Computed values

| Crystal | Symmetry | Method | HSE06 adsorption energy of HCOO [eV] |
|---|---|---|---|
| (103)-oriented Cu₄La₂Ge₃As surface | P4mm, No. 99 | the study of adsorption in HSE06 (starting from r2SCAN's structures) | -2.43 |